Computed values

Ti₅CrN₆ (space group C2/m, no. 12) was studied in r²SCAN, where its elastic modulus c44 equals 215 GPa, its elastic modulus c55 equals 221 GPa, its elastic modulus c66 equals 193 GPa, its elastic modulus c15 equals -37.8 GPa, its elastic modulus c25 equals 35.2 GPa and its elastic modulus c35 equals 3.5 GPa.
Ir₉NiW₂ (space group P4/mmm, no. 123) was studied in r²SCAN, where its elastic modulus c11 equals 572 GPa, its elastic modulus c12 equals 237 GPa, its elastic modulus c13 equals 239 GPa, its elastic modulus c33 equals 558 GPa, its elastic modulus c44 equals 237 GPa and its elastic modulus c66 equals 272 GPa.